Formula  Case  Method  Remark  Surface density of contacts between the film's O and the electrode's Mo [per nm²]  Length of the shortest contact between oxygen in the film and molybdenum in the electrode [Å]  Average length of interfacial contacts between O atoms of the film and Mo atoms of the electrode [Å]  Surface density of contacts between the film's Hf and the electrode's Mo [per nm²]  Length of the shortest contact between hafnium in the film and molybdenum in the electrode [Å]  Average length of interfacial contacts between Hf atoms of the film and Mo atoms of the electrode [Å]
(001) slab of Hf0.5Zr0.5O2 in the monoclinic P21/c phase between shorted Mo(110) capacitor plates  8 cation planes thick, ordered alloy, clamped to the polar phase's lattice, twofold axis a along the polar phase's long axis, bcc Mo strained to fit the film, abrupt single-domain model, at the wider of its two interfaces  r²SCAN+rVV10  not checked against measurements  12.6  2.08  2.20  11.4  2.83  3.20